Calculated properties

1. 2H-NbSe<sub>2</sub>, Cl replacing Se, 1/16 substitution: r2SCAN+D3(BJ) substitution energy E<sub>sub</sub> -1.17 eV
2. Al<sub>2</sub>Mg<sub>6</sub>Sr (space group P4/mmm, #123): r2SCAN+rVV10 density of states within about 0.4 eV of the Fermi energy 0.415 states/eV per atom
3. In<sub>2</sub>Ag<sub>2</sub>AuPd<sub>2</sub>(110) surface (space group C2/m, #12), 11.3 Å thick film: r2SCAN+D3(BJ)-ATM vacuum work function 4.14 eV
4. InRuLa<sub>3</sub>(10-10) surface (space group P6<sub>3</sub>/mmc, #194), 19.5 Å thick film: HSE calculated band-gap energy 0.00 eV
5. Mo<sub>5</sub>Si<sub>3</sub> (space group C2/c, #15), Zr replacing Mo (6-fold site), 1/20 substitution: r²SCAN substitution energy E<sub>sub</sub> 0.14 eV
6. RaMnSbF (space group P4/nmm), (100) surface, 9.0 Å film: HSE03 (remark: not the ground state) calculated band-gap energy 0.00 eV
7. Ni<sub>2</sub>ZrSi<sub>2</sub>(100) surface (space group P4/nmm, #129), 7.6 Å thick film: HSE (remark: doubtful: it includes the strain energy of another functional's geometry) surface energy γ 2.07 J m⁻²
8. Ni<sub>8</sub>PtCo<sub>2</sub>(001) surface (space group C2/m, #12), 16.1 Å thick film: vdW-DF-C09 vacuum work function 3.97 eV
9. PtCo<sub>2</sub>Te<sub>4</sub> (space group Fd-3m, #227), neutral antisite Pt on the Co sublattice, vs. pure elements, 28 atoms/cell: HSE (remark: doubtful: it includes the strain energy of another functional's geometry) ΔE<sub>f</sub> -1.07 eV
10. Pd<sub>3</sub>Rh(100) surface (space group I4/mmm, #139), 5.8 Å thick film: DFT-LDA magnetic moment per atom 0.04 Bohr magnetons per atom
11. CuIn (space group P63/mmc), Cd substituting for In, 1 in 12: r²SCAN a-axis lattice constant 7.769 angstrom, unit-cell parameter c 4.236 angstrom, avg. dopant–NN distance (6 neighbors) 2.766 angstrom, ΔV<sub>atom</sub>/V<sub>atom</sub> -0.449 %
12. La6C2BiSb (space group Fm-3m): MACE-MPA-0 (machine-learned potential) E<sub>f</sub> -0.58 eV atom⁻¹
13. PtMg<sub>2</sub>SrGe (space group I4mm, #107), In replacing Mg, 1/10 substitution: GGA-PBEsol substitution energy E<sub>sub</sub> -0.26 eV
14. VCsS<sub>2</sub>(100) surface (space group C2/c, #15), 10.2 Å thick film: DFT-LDA calculated band-gap energy 0.00 eV
15. Ga<sub>2</sub>Zn<sub>3</sub>Se<sub>6</sub> (space group R3, #146), neutral Ga vacancy (site 2 of 2), vs. pure elements, 44 atoms/cell: GGA-PBEsol ΔE<sub>f</sub> 4.12 eV
16. Hg<sub>5</sub>CdO<sub>6</sub> (space group P-1, #2): rev-vdW-DF2 calculated band-gap energy 0.69 eV